{"compound": "(2×1)-reconstructed Si0.5Ge0.5(100) with each dimer atom capped by a single H", "system": "C atom (in C9H21O3Ti; bonded to H, O and 2 C; one of 3 alike) of the adsorbed product of the step Si-H* + Ti(OiPr)4 → Si-Ti(OiPr)3* + iPrOH, at a coverage of 0.82/nm²", "method": "HSE06 ΔSCF on r2SCAN+rVV10 geometries", "remark": "its lab check passed, but had no case like this; one random arrangement of the alloy; the product may have lower forms", "BE(C 1s) relative to E_vac of the surface prior to adsorption (single-line experimental calibration) [eV]": 291.39}
{"compound": "pristine β-Si3N4(0001)", "system": "F atom (in CF2; bonded to C; one of 2 alike) of reacted CF4 (split into CF2 (on N) and 2 × F (on Si)), at a coverage of 0.67/nm²", "method": "r2SCAN+rVV10", "remark": "the surface is metastable, as it has a lower form; other products may be lower", "F–C bond length [Å]": 1.31, "perpendicular height above the outermost heavy atom of the adsorbate-free substrate [Å]": 3.1}
{"compound": "low quartz (SiO2)", "system": "lithium–gallium defect pair (Li_i–Ga_Si), charge state 0", "method": "r2SCAN", "remark": "such values missed their lab check", "mean initial-state Si 2p binding energy shift of 2 atoms at 3.7 Å from the defect centre, relative to the pristine crystal [eV]": -0.54, "initial-state chemical shift of the silicon 2p binding energy for one atom 3.9 Å from the centre of the defect, referenced to the perfect lattice [eV]": 0.57, "initial-state chemical shift of the silicon 2p binding energy for one atom 4.0 Å from the centre of the defect, referenced to the perfect lattice [eV]": 0.34}
{"compound": "GaAlAs2 (P-4m2) with C on 6.25% of the As sites (1.4×10²¹ cm⁻³)", "system": "ordered alloy, periodic array of neutral dopants, at the undoped r2SCAN lattice, no spin-orbit coupling", "method": "TASK on r2SCAN geometries", "remark": "not checked against measurements", "EV − EF (undoped host with the same number of holes in jellium) [eV]": 0.294}